At the GGA-PBEsol level, trigonal Zr$_{8}$Al$_{4}$CN$_{3}$ (space group P-3m1) (keeping the Ti$_{8}$Al$_{4}$CN$_{3}$ lattice) shows a density of states within about 0.4 eV of the Fermi energy of 0.470 states/eV per atom.
At the GGA-PBEsol level, Pd2TeSe3 (space group P21) shows a density of states within about 0.4 eV of the Fermi energy of 0.565 states/eV per atom.
At the GGA-PBEsol level, orthorhombic cobalt disilicide (CoSi$_{2}$) (space group Cmce) (keeping the CoGe$_{2}$ lattice) shows a density of states within about 0.4 eV of the Fermi energy of 0.381 states/eV per atom.
According to LDA, monoclinic MoSeTe (space group Pm) has a density of states within about 0.4 eV of the Fermi energy of 0.376 states/eV per atom.
According to GGA-PBE, monoclinic TaW$_{3}$Se$_{6}$Te$_{2}$ (space group Pm) (remark: doubtful) has a density of states within about 0.4 eV of the Fermi energy of 0.275 states/eV per atom.
According to r²SCAN, tetragonal InNaO (space group P4$_{2}$22) has a density of states within about 0.4 eV of the Fermi energy of 0.260 states/eV per atom.
According to GGA-PBE, monoclinic CoNi$_{3}$Si$_{8}$ (space group C2/m) (+2% axial strain along [010] at fixed cross-section) has a density of states within about 0.4 eV of the Fermi energy of 0.231 states/eV per atom, a strain energy per atom of 4.002 meV per atom and a σ$_{uniaxial}$ (tensile > 0) of 4.726 GPa.
At the LDA level, Ti2NbN3 (space group C2/m) shows a density of states within about 0.4 eV of the Fermi energy of 0.438 states/eV per atom.
At the GGA-PBE level, tetragonal FeGa$_{2}$Te$_{4}$ (space group P-42m) shows a density of states within about 0.4 eV of the Fermi energy of 0.390 states/eV per atom and a maximum spin magnetic moment on a single atom of 3.053 μB.
At the GGA-PBE level, monoclinic Hf$_{2}$Zr$_{5}$N$_{7}$ (space group C2/m) shows a density of states within about 0.4 eV of the Fermi energy of 0.315 states/eV per atom.
According to GGA-PBE, orthorhombic Hf$_{2}$ZrTaO$_{8}$ (space group Pmm2) ((001) biaxial strain, ε = +1%) (remark: doubtful) has a density of states within about 0.4 eV of the Fermi energy of 0.290 states/eV per atom.
At the r²SCAN level, Ta2WMoS8 (space group Cm) (+0.8% biaxial strain in the (001) plane) shows a density of states within about 0.4 eV of the Fermi energy of 0.369 states/eV per atom.
According to r²SCAN, TaVN2 (space group P-6) (-0.75% uniaxial strain along [1-100]) (remark: doubtful) has a density of states within about 0.4 eV of the Fermi energy of 0.273 states/eV per atom.
At the GGA-PBEsol level, trigonal ordered Si$_{1.5}$Ge$_{0.5}$C (space group P3m1) (under an applied pressure of 6 GPa) shows a density of states within about 0.4 eV of the Fermi energy of 0.180 states/eV per atom.
At the r²SCAN+rVV10 level, orthorhombic TaZrGe2O8 (space group Pmm2, no. 25) (remark: doubtful) shows a density of states within about 0.4 eV of the Fermi energy of 0.167 states/eV per atom.
At the r²SCAN level, NbMo2ReS8 (niobium molybdenum rhenium sulfide) (space group P-6m2) (-1% biaxial strain in the (0001) plane) shows a density of states within about 0.4 eV of the Fermi energy of 0.330 states/eV per atom, an electron spin polarization in an energy window around E$_{F}$ of 30.47 % and a maximum spin magnetic moment on a single atom of 0.709 μB.